r²SCAN predicts that U$_{3}$Au$_{3}$Sn$_{4}$ (I$\bar{4}$3d, cubic) has a max. atomic moment of 2.52 μ_B, a saturation magnetization of 0.00 T, an absolute value of the spin polarization at E$_{F}$ of 0.00 % and an energy gain of the FM state over the most stable alternative spin configuration of -51 meV per magnetic atom.

r²SCAN predicts that CsTa3Te2S4 (Amm2) has a net magnetization of 0.00 μB/atom.

GGA-PBEsol predicts that a (10$\bar{1}$0)-oriented surface of TlLaO(CO$_{3}$) (P$\bar{6}$m2, hexagonal) has a γ$_{surf}$ of 0.37 J m⁻².

the study of doping limits (r2SCAN, against HSE06's band edges) predicts that Li$_{11}$Mg$_{2}$N$_{5}$ (P6$_{3}$/mmc, hexagonal) has an E$_{F}$ − E$_{V}$ at the p-type doping limit of 1.25 eV, a CBM energy minus n-type Fermi-level pinning energy of 1.63 eV and a lower of the n-type and p-type doping limits of 1.25 eV.